Simulation summary

[mTASK] Cu2CrS4 (P-42m, #111), sheet, 3 layers: ionization potential = 5.51 eV
[HSE06] Ca3Ga2O6 (I4/mmm), (101) surface, 7.4 Å film: ionization potential = 6.33 eV
[MGGAC] dicesium uranium hexabromide (111) (Fm-3m, #225), 12.7 Å film: ionization potential = 6.04 eV
[PBEsol] zinc orthosilicate (100) (I-42m, #121), 7.1 Å film: ionization potential = 7.76 eV
[r2SCAN+D3(BJ)] SnTeS4 (C2/m, #12), sheet, 3 layers: ionization potential = 6.02 eV
[HSE06@PBE] wurtzite CdSe (P63mc), (10-10) surface, 11.2 Å film: ionization potential = 6.24 eV [measured: CdSe (wurtzite, P63mc): ionisation energy = 6.62 eV (photothreshold)]
[HSE06] ordered AlP0.4As0.6 (100) (C2, #5), 4.4 Å film: ionization potential = 5.07 eV
[vdW-DF] Rb2NaIrBr6 (10-10) (P-3m1, #164), 6.4 Å film: ionization potential = 4.65 eV